| crystal | space group | functional | As 4p electron count per atom (filled states) | band center ε_4p − E$_F$ of occupied As states [eV] |
|---|---|---|---|---|
| tetragonal ScCuAs2 | I4/mmm, no. 139 | r²SCAN | 3.8 | -3.62 |